DFT results

* reaction Ti(N(CH3)2)2Cl2* → Ti(CH3NCH2)(N(CH3)2)Cl2* + H* on Si-terminated C54-TiSi2(111): rev-vdW-DF2 (remark: this method puts whole depositions too far uphill) surface reaction energy ΔE, each adsorbate in its own cell 0.46 eV
* alpha-Al2O3, La incorporated on the Al sublattice: r2SCAN with HSE06 band edges + a polaron self-interaction correction (remark: less sure for a partly filled d or f shell; the host's gap may be too narrow) (+1/0) thermodynamic transition level above the valence band edge 1.50 eV, (+1/0) thermodynamic transition level below the conduction band edge 6.61 eV
* Pd at the Σ13 (510)[001] symmetric tilt grain boundary in bcc Mo, substituting on the most open Mo site, one solute atom per 0.76 nm²: DFT (r2SCAN) (remark: this method missed its lab check) E_seg vs. substitutional solute in bulk Mo (E_seg < 0: segregation favored) -0.97 eV
* (101) surface of α-cristobalite SiO2 with a single-silanol density of 4.9 nm⁻², Al atom (in C4H9AlO; bonded to O and C, and to 2 O of the surface) of the adsorbed product of the step O-AlMe(OiPr)* + H → O-AlMe(OCMe2)* + H2 (earlier: AlMe2(OiPr) monomer binds at O-H and loses Me as CH4), coverage 0.61 per nm²: PBEsol ΔSCF on r2SCAN+rVV10 geometries (remark: not checked against measurements; the product may have lower forms) Al 2p3/2 binding energy shift vs. gaseous dimethylaluminum isopropoxide (reference Al bonded to O and 2 C) 0.02 eV
* gallium arsenide (GaAs), Ga-on-As antisite, charge +1, spin 3/2, about Td symmetry, nucleus: As with 4 Ga at 2.45 Å, 6.95 Å from the atom with the most spin, mean of 12 alike: hybrid DFT (HSE06) (remark: the ground state is unsure) arsenic-75 quadrupolar coupling constant C_Q 4.20 MHz, EFG asymmetry parameter η 0.03, local spin population from Voronoi analysis 0.003 electrons, local p-channel spin population (PAW-sphere projection) 0.002 electrons
* germanium dangling bond with two Ge neighbors and one O neighbor, near the interface between Ge(001) and Al2O3, 0.3 Å into the Ge from interface 2, the lower (001) face of Ge against Al2O3, total charge 0, reaction: Ge• + H2 → Ge-H + H: RPBE (remark: one path at one site in one model; the released atom ends up bonded, not free; an end point may not be fully relaxed; more than one step, with one saddle converged; not checked against measurements) ΔE_TS vs. DB⁰ + H2(g) 1.71 eV
* Al(CH3CH(CH2)CH3)I2 adspecies on the (111) surface of Al/Sc-terminated Al3Sc: r2SCAN+rVV10//rev-vdW-DF2 (remark: the same calculation in rev-vdW-DF2 missed its lab check on binding energies; some starts fell apart, so it may be short-lived) harmonic-oscillator adsorption free energy at 10 Pa, 200 °C -1.06 eV, harmonic-oscillator adsorption free energy at 10 Pa, 300 °C -0.78 eV, harmonic-oscillator adsorption free energy at 10 Pa, 400 °C -0.49 eV
* clean Ru(0001) surface, surface Ru atom (bonded to H and 9 Ru, and to C and Si of the adsorbate; 0.1 Å above the adsorbate-free surface's top heavy atom) beside reacted SiMe3Cl (split into C3H9Si (on Ru) and Cl (on Ru)), coverage 0.99 per nm²: r2SCAN+rVV10 (remark: other products may be lower) ruthenium–hydrogen bond length 2.05 angstrom, shortest Ru–Ru bond length 2.62 angstrom, maximum bond distance r_max(Ru–Ru) 2.76 angstrom, distance from surface Ru to the bonded C atom of the adsorbate 2.49 angstrom, distance from surface Ru to the bonded Si atom of the adsorbate 2.64 angstrom
* intermetallic CuAl2 (I4/mcm, tetragonal), Cu–vacancy pair on the Al sublattice: PBEsol + transition-state theory with r2SCAN vibrations (remark: the same calculation in r2SCAN missed its lab check on diffusion in compounds; a lower path may exist) log10(D_defect,c / cm² s⁻¹) at 300 °C -7.5
* In-Ga-O in the amorphous phase (In:Ga at. ratio 1:5), O atom (bonded to 1 In and 2 Ga; 3.47 Å from the defect) at interstitial H (charge +1; as a hydroxyl; nearest metals Ga at 2.3 Å, Ga at 2.4 Å, Ga at 2.5 Å, Ga at 2.8 Å and Ga at 3.4 Å): HSE06 on r2SCAN geometries (remark: such values missed their lab check; a learned potential made the glass; includes a lasting rearrangement of the glass) ¹⁷O C_Q 4.51 MHz
* thermal atomic layer deposition of Ni2Si by sequential exposure to Ni(CH2CHCH2)2, SiH4 and H2 on the Ni-terminated (100) surface of δ-Ni2Si (lattice parameters b < a < c), doses: 10 Pa for 2 s then 100 Pa for 10 s then 100 Pa for 10 s, with 5 s purges: a mean-field microkinetic model on r2SCAN+rVV10//rev-vdW-DF2 (worse than guessing on published processes) (remark: this model missed its lab check; growth from the precursor alone may be false; the precursor already loosens a ligand as it lands; the model has no sink for the precursor's carbon, so any that stays limits growth; saturation is unsure, as dense layers rebuild the surface; unlimited, CVD-like growth from an endless supply of gas, off the film's composition, with solid C favoured) net GPC (Ni, 400 °C) 24000 atoms/nm², net GPC (Si, 400 °C) 47000 atoms/nm²
* cubic BAs (F-43m), S on As's site, charge +1, no free-carrier scattering, 1e20 defects/cm³, 300 K, relaxation-time approximation: PBEsol (partly with r2SCAN force constants) + T-matrix and Boltzmann transport (remark: the same calculation in r2SCAN missed its lab check on dopants that give free carriers) phonon frequency at 50% thermal conductivity accumulation 3.7 THz, phonon MFP at 50% thermal conductivity accumulation 380 nm